Calculated properties

* SnCdAg2S4 in Ama2, no. 40: SevenNet-l3i5 (machine-learned potential) bulk modulus B0 50 GPa
* AlMg2NaSe4 in I-42m, no. 121: DFT-PBEsol bulk modulus B0 39 GPa
* Cs2CuAuI6 in I4/mmm: DFT-PBEsol bulk modulus B0 14 GPa
* IrMnTiGe in F-43m, no. 216: DFT-PBEsol bulk modulus B0 244 GPa
* Cu3Au4Pt in Pmmm, no. 47: DFT-r2SCAN bulk modulus B0 167 GPa
* CdI2-type zirconium diselenide: DFT (LDA) bulk modulus B0 36 GPa
* BiSb3P4Se4 in P1, no. 1: MACE-MPA-0+D3(BJ) (machine-learned potential) bulk modulus B0 21 GPa
* Ru4Zr2HfGe4 in Immm, no. 71: PET-OMat-S (machine-learned potential) bulk modulus B0 174 GPa
* Ni3CuS4 in P-43m, no. 215: PET-OMat-S (machine-learned potential) bulk modulus B0 41 GPa
* barium orthostannate in Fddd, no. 70: rigid-ion Morse (force field) bulk modulus B0 47 GPa
* HfTi4SiN2 in P-6m2, no. 187: SevenNet-0 (machine-learned potential) bulk modulus B0 139 GPa
* WAl2O6 in P-31m, no. 162: DFT-PBEsol bulk modulus B0 257 GPa